DFT results

the reaction Si2Cl6* → SiCl2SiCl3* + Cl* on Co/Si-terminated CoSi(100) precovered with 1.9 (Cp) per nm², 1.56 nm² cell by RPBE//rev-vdW-DF2 -> transition-state energy referenced to the vapour-phase reactant 0.19 eV
one H sitting in an O vacancy of amorphous In-Al oxide having In:Al = 2:1, two H–In bonds (1.83 Å, 2.09 Å), first O neighbour of H at 2.67 Å, defect in the +1 charge state by r2SCAN (remark: a learned potential made the glass; this method's wavenumbers just missed their lab check) -> maximum harmonic vibrational wavenumber of H 1496 cm^-1, Bader net charge on hydrogen -0.47 e
solid Yb(C11H21Si2)3 (C11H21Si2 has SMILES C[Si](C)(C)c1cc[c-]([Si](C)(C)C)c1), molecular crystal, space group P21/c, 4 formula units per primitive cell by rev-vdW-DF2 -> ⟨Yb–C⟩ 2.662 Å, minimum intermolecular C–H distance 2.71 Å, intermolecular d_min(H···H) 2.25 Å, intermolecular d_min(C···C) 3.48 Å
clean Si(001)-2×1, with its top two layers of Ge, band of the As-H stretch of AsH2 bonded to Ge (2 modes per cell) at the reacting site after the step AsH3(g) → AsH2* + H* (at the two atoms of one dimer (bare Ge and bare Ge)), 2.4 nm² supercell by rev-vdW-DF2 (remark: the product may have lower forms) -> intensity-weighted ⟨ν̃_harm⟩ 2046 cm^-1